DFT results

Q: What does GGA-PBEsol give for SiGeO4 [I-4]?
A: The atomic volume is 15.5 Å³/atom.

Task: estimate the GGA-PBEsol result for Cd2TeSO8 [#115].
Answer: atomic volume 27.2 Å³/atom

Q: What does HSE06+D3(BJ) give for C4Br6 [#12]?
A: The atomic volume is 30.0 Å³/atom.

Q: What does PET-OMat-S (machine-learned potential) give for Ba2Pt4Sn3Bi [#115]?
A: The atomic volume is 25.5 Å³/atom.

Task: estimate the MACE-MPA-0 (machine-learned potential) result for ordered Hf0.5Zr0.5Mg2 [#71].
Answer: atomic volume 21.7 Å³/atom

Task: estimate the optPBE-vdW result for SrCa2Te3 [#12] (atomic ordering with C2/m symmetry).
Answer: atomic volume 34.5 Å³/atom

Q: What does GGA-PBEsol give for Ga6AlSb6As [#160] (under 2 GPa pressure)?
A: The atomic volume is 26.9 Å³/atom.

Task: estimate the r²SCAN result for Ir4Ru5Ni [#123].
Answer: atomic volume 13.6 Å³/atom

Q: What does MS2 give for Al4CN2Se [#121]?
A: The atomic volume is 13.2 Å³/atom.

Q: What does r²SCAN give for LaPd4Zn [#65]?
A: The atomic volume is 18.1 Å³/atom.

Q: What does r²SCAN give for AgCO3 [#167]?
A: The atomic volume is 11.4 Å³/atom.

Q: What does GGA-PBEsol give for HfTa2Se4 [C2/m]?
A: The atomic volume is 19.9 Å³/atom.